Simulation summary

formula; space group; method; result
Zn2Fe3CrO8; R-3m; r2SCAN+U; "mean Zn on-site force constant 161 N/m; mean Fe on-site force constant 251 N/m; mean Cr on-site force constant 343 N/m; mean O on-site force constant 210 N/m"
CsPbPO4; Pnma; r²SCAN; "mean Cs on-site force constant 38 N/m; mean Pb on-site force constant 116 N/m; mean P on-site force constant 943 N/m; mean O on-site force constant 288 N/m"
LaBi3S6; P21/m; r2SCAN+rVV10; "mean La on-site force constant 112 N/m; mean Bi on-site force constant 101 N/m; mean S on-site force constant 86 N/m"
KRhF6; R-3; r²SCAN; "mean K on-site force constant 25 N/m; mean Rh on-site force constant 895 N/m; mean F on-site force constant 145 N/m"
TlYSe2; R-3m; r2SCAN+rVV10; "mean Tl on-site force constant 26 N/m; mean Y on-site force constant 116 N/m; mean Se on-site force constant 83 N/m"
defect chalcopyrite CdGa2Se4; -; r2SCAN+rVV10; "mean Cd on-site force constant 91 N/m; mean Ga on-site force constant 158 N/m; mean Se on-site force constant 132 N/m"
Ba2Ag2SbP; P-6m2; r2SCAN+rVV10; "mean Ba on-site force constant 61 N/m; mean Ag on-site force constant 63 N/m; mean Sb on-site force constant 115 N/m; mean P on-site force constant 62 N/m"
NiAlS2; I212121; r²SCAN; "mean Ni on-site force constant 92 N/m; mean Al on-site force constant 195 N/m; mean S on-site force constant 182 N/m"
SrMgSn(PO4)2; P-1; r²SCAN; "mean Sr on-site force constant 98 N/m; mean Mg on-site force constant 199 N/m; mean Sn on-site force constant 180 N/m; mean P on-site force constant 1009 N/m; mean O on-site force constant 333 N/m"
Y2Mo4O15; P21/c; r²SCAN; "mean Y on-site force constant 208 N/m; mean Mo on-site force constant 950 N/m; mean O on-site force constant 264 N/m"
τ7-Fe2Al3Si3; -; r²SCAN; "mean Fe on-site force constant 246 N/m; mean Al on-site force constant 148 N/m; mean Si on-site force constant 176 N/m"
Bi2In3S7; Cmc21; r2SCAN+rVV10; "mean Bi on-site force constant 89 N/m; mean In on-site force constant 94 N/m; mean S on-site force constant 82 N/m"
V3Al; Pm-3n; r²SCAN; "mean V on-site force constant 120 N/m; mean Al on-site force constant 161 N/m"
Y4RhAl; F-43m; r²SCAN; "mean Y on-site force constant 86 N/m; mean Rh on-site force constant 79 N/m; mean Al on-site force constant 60 N/m"
TeSe3O; P1; r2SCAN+rVV10; "mean Te on-site force constant 236 N/m; mean Se on-site force constant 109 N/m; mean O on-site force constant 177 N/m"
ZnNi3O7; R-3; r2SCAN+U; "mean Zn on-site force constant 174 N/m; mean Ni on-site force constant 597 N/m; mean O on-site force constant 274 N/m"